Computed values

Formula  Space group  Case  Method  Remark  Result  expt.
Hf3InN2  P63/mmc  Fe substituting for In, 1 in 6  MS-PBEl  -  D(E) averaged from about 0.4 eV below to about 0.4 eV above E_F 0.431 states/eV per atom; spin polarization near the Fermi level 9.54 %; cell spin magnetic moment 2.077 μ_B; largest local spin magnetic moment μ_spin 2.802 μ_B  -
Au4Si  C2221  (001) surface, 11.7 Å film  r2SCAN+SOC  -  calculated E_gap 0.0 eV  -
AlCuNiZr  P-6m2, hexagonal  (11-20) facet, 4.1 Å slab  DFT-PBEsol  -  work function 4.4 eV  -
Bi2BaO6  Fddd, orthorhombic  (010) facet, 4.0 Å slab  DFT-HSE06  -  nearest-neighbor distance averaged over all atoms 2.070 Å; z_max − z_min of the slab's atomic positions 2.373 Å; shortest nearest-neighbor distance 1.953 Å  -
LaPrAg2O5  Cm  -  DFT-PBEsol  -  mass density 7.452 g cm⁻³; nearest-neighbor distance averaged over all atoms 2.148 Å; lattice parameter a 12.55 Å; cell length b 4.171 Å; cell length c 5.176 Å; lattice angle β of the conventional cell 108.8 deg  -
Zn2SeTe  Cm  (010) surface, 8.3 Å film  DFT-HSE06  -  surface formation energy 0.3 J/m^2  -
epsilon-indium sulphide  -  arsenic dopant on an indium site, on 1 of 12 sublattice sites  DFT-HSE06  doubtful: it includes the strain energy of another functional's geometry  substitution energy 2.0 eV  -
PtSnS2Se2  C2/m, monoclinic  two-dimensional structure, 2-layer stack  rSCAN  -  freestanding-film absorptance A(589 nm) 10.29 %; freestanding-film absorptance A(193 nm) 22.91 %  -
ordered WS0.5Te1.5  P-3m1, trigonal  niobium dopant on a tungsten site (next to 6 Te), dopant: Nb, 25%  HISS  doubtful: a hybrid seldom loses a moment, so this one has probably kept a false state from its start  calculated HOMO-LUMO energy gap ΔE_HL 0.000 eV; cell spin magnetic moment 0.125 μ_B; largest local spin magnetic moment μ_spin 0.113 μ_B  -
Cu4As  I4/m  (110) surface, 8.2 Å film  DFT-HSE06  doubtful: it includes the strain energy of another functional's geometry  surface formation energy 0.3 J/m^2  -
ZrPt5Sb  P4/mmm  Sc substituting for Zr, 1 in 4  DFT-PBEsol  -  D(E) averaged from about 0.4 eV below to about 0.4 eV above E_F 0.404 states/eV per atom  -
Ga4InNAs4  Cm, monoclinic  neutral gallium vacancy (site 3 of 4), 30-atom supercell  DFT-r2SCAN  doubtful: the moment doesn't fit the electron count, so bands are partly filled on this k-mesh  cell spin magnetic moment 0.736 μ_B; largest local spin magnetic moment μ_spin 0.092 μ_B  -
Y3Co  Pnma  (001) surface, 15.4 Å film  DFT-HSE06  -  calculated E_gap 0.0 eV  bulk Y3Co (Pnma): band gap = 0 eV (a metal, no gap)
IrMnLiO6  P312, trigonal  (11-20) facet, 5.0 Å slab  DFT-r2SCAN  -  calculated E_gap 0.8 eV  -
Rh3Cu  I4/mmm  (100) surface, 3.7 Å film  DFT-HSE06  -  calculated E_gap 0.0 eV  -
ordered W0.5Mo0.5Ge  -  film, in (11-20) orientation,, slab thickness of about 10 Å  DFT (LDA)  -  D(E) averaged from about 0.2 eV below to about 0.2 eV above E_F 0.551 states/eV per atom  -